Simulation summary

Within PET-OMat-S (machine-learned potential), Fe2Ca2N3 (C2/m, monoclinic) is found to have a lowest optical phonon at the zone centre (negative if imaginary) of 169.0 cm⁻¹.
Bi2Ru (Fm-3m, cubic) was studied in hybrid DFT (HSE06), where its lowest optical phonon at the zone centre (negative if imaginary) equals 112.1 cm⁻¹.
Within DFT (PBEsol), Ba3PbO4 (Cmmm) is found to have a lowest optical phonon at the zone centre (negative if imaginary) of -128.1 cm⁻¹, a mean electronic relative permittivity of 5.351 and a long-wavelength refractive index (mean over directions) of 2.313.
Within vdW-DF-C09, PbCsSb (P63mc, hexagonal) is found to have a lowest optical phonon at the zone centre (negative if imaginary) of 27.71 cm⁻¹.
MoVTa3C5 (Cm, monoclinic) was studied in PET-OMat-S (machine-learned potential), where its lowest optical phonon at the zone centre (negative if imaginary) equals 51.14 cm⁻¹.
Within SevenNet-l3i5 (machine-learned potential), RuZrTi2N4 (P-6m2, hexagonal) is found to have a lowest optical phonon at the zone centre (negative if imaginary) of -346.3 cm⁻¹.
Within PET-OMAD-S (machine-learned potential), ordered Hg0.5Zn0.5S0.25Se0.75 (R3m, rhombohedral) is found to have a lowest optical phonon at the zone centre (negative if imaginary) of 18.39 cm⁻¹.
Pd5Ba6O15 (R32, rhombohedral) was studied in PET-OMat-S (machine-learned potential), where its lowest optical phonon at the zone centre (negative if imaginary) equals -126.8 cm⁻¹.
CoMg4STe4 (I-4, tetragonal) was studied in PET-OMat-S (machine-learned potential), where its lowest optical phonon at the zone centre (negative if imaginary) equals 61.50 cm⁻¹.
Within DFT (PBEsol), Bi2CuLu (P4/nmm, tetragonal) is found to have a lowest optical phonon at the zone centre (negative if imaginary) of 16.89 cm⁻¹.
Within PET-MAD-S 1.6 (machine-learned potential), La2Pt4InSi3 (P-4m2) is found to have a lowest optical phonon at the zone centre (negative if imaginary) of 48.70 cm⁻¹.
Within MACE-MPA-0 (machine-learned potential), SnCd2Se3 (P-3m1, trigonal) is found to have a lowest optical phonon at the zone centre (negative if imaginary) of 33.36 cm⁻¹.
Cu8Ta (I4/mmm, tetragonal) was studied in EAM (force field), where its lowest optical phonon at the zone centre (negative if imaginary) equals 111.0 cm⁻¹.
Within PET-MAD-S 1.6 (machine-learned potential), AgAu2Sb (P4/mmm, tetragonal) is found to have a lowest optical phonon at the zone centre (negative if imaginary) of 42.82 cm⁻¹.
Within DFT (PBEsol), cubic SrTiO3 (Pm-3m) (-2.4% biaxial strain in the (111) plane) (remark: doubtful) is found to have a lowest optical phonon at the zone centre (negative if imaginary) of -36.73 cm⁻¹.
Pd12Ta (Im-3, cubic) was studied in PET-OMat-S (machine-learned potential), where its lowest optical phonon at the zone centre (negative if imaginary) equals 68.51 cm⁻¹.
Cu3Pt4 (I4/mmm, tetragonal) was studied in EAM (force field), where its lowest optical phonon at the zone centre (negative if imaginary) equals 49.47 cm⁻¹.
Within PET-OMat-S (machine-learned potential), Zr4MnCu (P4/mmm) is found to have a lowest optical phonon at the zone centre (negative if imaginary) of 52.45 cm⁻¹.
Within PET-OMat-S (machine-learned potential), Co2W5CrMo4 (C2/m, monoclinic) is found to have a lowest optical phonon at the zone centre (negative if imaginary) of 50.73 cm⁻¹.
Within DFT (PBEsol), VGaBa2O6 (Fm-3m, cubic) is found to have a lowest optical phonon at the zone centre (negative if imaginary) of 134.8 cm⁻¹.
Within MEAM (force field), Ni15CoFe4 (P4/mmm, tetragonal) is found to have a lowest optical phonon at the zone centre (negative if imaginary) of 64.80 cm⁻¹.
Within HSE12s, FePdAl2 (P4/mmm) is found to have a lowest optical phonon at the zone centre (negative if imaginary) of 152.5 cm⁻¹.
Mn2Fe3Co2 (I4mm) was studied in MEAM (force field), where its lowest optical phonon at the zone centre (negative if imaginary) equals 72.19 cm⁻¹.
Within MACE-MPA-0 (machine-learned potential), ZnNb4 (Fmmm, orthorhombic) is found to have a lowest optical phonon at the zone centre (negative if imaginary) of 62.08 cm⁻¹.
Cu3Al2Ni (Pmmm, orthorhombic) was studied in SevenNet-l3i5 (machine-learned potential), where its lowest optical phonon at the zone centre (negative if imaginary) equals 106.5 cm⁻¹.
Within r2SCAN+D3(BJ), COSe (R3m) (+1.5% biaxial strain in the (10-10) plane) is found to have a lowest optical phonon at the zone centre (negative if imaginary) of 83.26 cm⁻¹.
RhIrMoAl (Pmmm, orthorhombic) was studied in DFT (PBEsol), where its lowest optical phonon at the zone centre (negative if imaginary) equals -35.36 cm⁻¹.
Within SevenNet-0+D3(BJ) (machine-learned potential), GeAs2O7 (P63/m) is found to have a lowest optical phonon at the zone centre (negative if imaginary) of -25.41 cm⁻¹.
Mo2La2C3 (C2/m, monoclinic) was studied in PET-MAD-S 1.6 (machine-learned potential), where its lowest optical phonon at the zone centre (negative if imaginary) equals 87.79 cm⁻¹.
Within MACE-MPA-0 (machine-learned potential), Au8Zr (I4/mmm, tetragonal) is found to have a lowest optical phonon at the zone centre (negative if imaginary) of 47.25 cm⁻¹.
Within PET-OMat-S (machine-learned potential), Mg6Zn4Se2TeS7 (Pm) is found to have a lowest optical phonon at the zone centre (negative if imaginary) of 35.59 cm⁻¹.
Within SevenNet-0 (machine-learned potential), In2MgSe2Te2 (C2, monoclinic) is found to have a lowest optical phonon at the zone centre (negative if imaginary) of 51.89 cm⁻¹.